First-principles data

| compound | space group | method | remark | result |
|---|---|---|---|---|
| SrAu2O2 | I41/amd | BEEF-vdW | - | hole mass (harmonic mean over directions) 0.447 m_e |
| Li₂Ca₂SbBi | P6̄m2, No. 187 | DFT (r2SCAN) | - | hole mass (harmonic mean over directions) 0.177 m_e |
| KNa2POS3 | Cm | DFT-PBEsol | - | hole mass (harmonic mean over directions) 1.192 m_e; shear modulus (Hill average) 11.62 GPa; Young's modulus (Hill average) 30.10 GPa; Poisson's ratio (Hill average) 0.295; longitudinal speed of sound in a polycrystal 4.281 km/s |
| ScCdSbTe | R3m, No. 160 | MN15-L | doubtful | hole mass (harmonic mean over directions) 1.336 m_e |
| SnGeSeTe | R3m, No. 160 | TASK | - | hole mass (harmonic mean over directions) 0.476 m_e |
| In₂ScYN₄ | R3̄m, No. 166 | DFT (r2SCAN) | - | hole mass (harmonic mean over directions) 0.625 m_e |
| ordered Mg₀.₂Zn₀.₈S | I4̄, No. 82 | DFT (LDA) | - | hole mass (harmonic mean over directions) 0.407 m_e; shear modulus (Hill average) 29.12 GPa; Young's modulus (Hill average) 78.52 GPa; elastic constant C11 117.9 GPa; elastic constant C12 65.98 GPa |
| CaFr₂H₄ | I4/mmm, No. 139 | SOGGA | - | hole mass (harmonic mean over directions) 0.744 m_e; shear modulus (Hill average) 11.17 GPa; Young's modulus (Hill average) 27.46 GPa; elastic constant C11 38.11 GPa; elastic constant C12 8.64 GPa |